Computed values

gas-phase ion-pair formation e⁻ + TiF2(NMe2)2 → TiF2(NMe2)⁺ + NMe2⁻ + e⁻ by B2GP-PLYP-D3(BJ)//ωB97X-D3(BJ) (remark: not checked against measurements) → thermodynamic threshold energy at 0 K 10.19 eV
amorphous In-Ga oxide (In:Ga = 1:5), O atom (bonded to 3 Ga at 1.87 to 1.98 Å), defect-free, quenched sample 2 by HSE06 on r²SCAN geometries (remark: such values missed their lab check; a learned potential made the glass) → ¹⁷O quadrupolar coupling constant C_Q 4.92 MHz
dissociation step *Mo(CO)6 → *Mo(CO)5 + *CO on the (110) facet of Mo by optB88-vdW//rev-vdW-DF2 (remark: the same calculation in rev-vdW-DF2 missed its lab check) → activation energy from the adsorbed reactant 0.03 eV, transition-state energy referenced to the vapor-phase reactant -4.38 eV
vitreous GeS2, one H2 molecule, bottleneck of one cell, d(center–nearest atom) = 2.71 Å in the unperturbed host, guest–host d_min = 2.71 Å for H···S by rev-vdW-DF2 on r²SCAN+rVV10 geometries (remark: not checked against measurements; a learned potential made the glass) → permeation activation energy EP (maximum along the most favorable pathway through the glass, measured from the free gas) 0.14 eV, overall diffusion barrier along the optimal minimum-energy path (MEP) through the glass, referenced to the lowest-energy site 0.27 eV
O-vacancy defect with NH added, near the a-HfO2/a-In2O3 heterointerface, 0.6 Å deep in a-In2O3, measured from interface 1 by HISS (remark: one site in one model; the glass itself may hold the carrier; includes a wider rearrangement of the stack; the same calculation in HSE06 missed its lab check) → Et − Ev (+2/0), a-In2O3 2.28 eV
gas-phase reaction Fe(C6H6)(dmbd) → Fe(C6H6) + dmbd, dmbd: 2,3-dimethylbutadiene by PBE0-D3(BJ) → shortest Fe-C distance to the leaving group in the reactant geometry 1.996 Å, max. Fe-C bond length, leaving ligand in reactant 2.030 Å, Σ(Wiberg-Mayer bond orders) to the leaving ligand 1.92, q_Bader(leaving ligand) in the reactant -0.51 e, vertical electronic dissociation energy (unrelaxed fragments) 420 kJ mol⁻¹
amorphous Si3N4 with 4.3 NH2 and 4.3 NH per nm², intact adsorbed Mo(NMe2)4, coverage 0.86 per nm² by r²SCAN on r²SCAN+rVV10 geometries (remark: one small patch, and a learned potential made the glass; the surface is metastable, as it has a lower form; partly dissociated, with a bond stretched by over 18%; a bond of the surface opens) → adsorbate-induced vacuum level shift relative to the adsorbate-free surface -0.58 eV
Si(111), each top Si atom capped by one H, after adsorption of 5.2 HF nm⁻², removal of one surface atom as SiF2(g), 1.15 nm² surface cell by r²SCAN+rVV10 (remark: not checked against measurements; a rebuilt layer, which a real surface needn't reach; an upper bound) → energy cost of removal at the easiest site found, with any ligands abstracted from the surface 1.59 eV